First-principles data

Q: What does BLYP give for Cu2MnIn in Fm-3m?
A: The net moment is 0.94 μB per atom.
In the lab, it shows a saturation moment per atom of 1 μB.

Task: estimate the r2SCAN meta-GGA result for SrIn2As2 in P63/mmc.
Answer: energy of formation -0.81 eV per atom